PBEsol, from the optical spectrum predicts that tetragonal PrPd2O4 (I41/a, no. 88) (wavelength: 633, thickness: 10) has a plasma frequency ωp of the free electrons of 2.26 eV. r2SCAN, harmonic gives Cd2Ta2O7 (Fd-3m) (element: Cd) a minimum optical phonon frequency at q = 0 (r2SCAN, imaginary given as negative) of 42 cm^-1, a highest Γ-point phonon frequency without LO-TO splitting (r2SCAN) of 921 cm^-1, a softest cell-doubling zone-boundary phonon in r2SCAN (imaginary frequencies given as negative) of 33 cm^-1, a r2SCAN imaginary soft-mode frequency (most negative value, 0 if none) of 0 cm^-1, a r²SCAN maximum phonon frequency ω_max of 927 cm^-1 and an average phonon frequency ⟨ω⟩ calculated with r2SCAN of 316 cm^-1. DFT (r2SCAN) gives rhombohedral Li3Nb3TeO12 (R3, no. 146) a bulk modulus B0 of 120 GPa. Boltzmann equation in r2SCAN+U gives triclinic AuCrO4 (P-1, no. 2) a κC/(κP + κC) at T = 300 K (r2SCAN+U phonon BTE) of 1.79 % and a r2SCAN+U BTE mode-averaged phonon linewidth normalized by frequency at 300 K of 1.50 %.